First-principles data

When the (010) surface of Ca2Ga3Al [Cm] (9.0 Å film) is calculated with DFT (r2SCAN), the density of states within about 0.2 eV of the Fermi level is 0.498 states/eV per atom.

When the (101) surface of GaPtZr4 [P4/mcc] (t_film = 4.2 Å) is calculated with DFT (PBEsol), the density of states within about 0.2 eV of the Fermi level is 1.189 states/eV per atom.